{"compound": "Ir-Cu compound IrCu5", "space_group": "P4/mmm, tetragonal", "method": "HSE06", "computed energy gap [eV]": 0.00}
{"compound": "CdScAlSe2Te2", "space_group": "C2", "method": "PBE0-1/3", "computed energy gap [eV]": 3.10}